{"compound": "BiSe4Tl5", "space_group": "C2/m, no. 12", "system": "(010) face, d_slab = 4.3 Å", "method": "DFT (PBEsol)", "average nearest-neighbor distance [Å]": 2.898, "height difference between the highest and lowest nuclei in the film [Å]": 4.218, "shortest interatomic distance d_min [Å]": 2.693}
{"compound": "Ba3Ga2", "space_group": "C2/c, no. 15", "system": "(110) face, d_slab = 12.3 Å", "method": "r2SCAN meta-GGA", "average nearest-neighbor distance [Å]": 3.070, "height difference between the highest and lowest nuclei in the film [Å]": 10.66, "shortest interatomic distance d_min [Å]": 2.489}
{"compound": "HgMg2S4Zn", "space_group": "I-42m, no. 121", "system": "(100) face, d_slab = 8.5 Å", "method": "HSE06 hybrid DFT", "average nearest-neighbor distance [Å]": 2.435, "height difference between the highest and lowest nuclei in the film [Å]": 9.370, "shortest interatomic distance d_min [Å]": 2.121}
{"compound": "Ge6NbTi2", "space_group": "C222, no. 21", "system": "(001) face, d_slab = 13.5 Å", "method": "r2SCAN meta-GGA", "average nearest-neighbor distance [Å]": 2.628, "height difference between the highest and lowest nuclei in the film [Å]": 11.52, "shortest interatomic distance d_min [Å]": 2.591}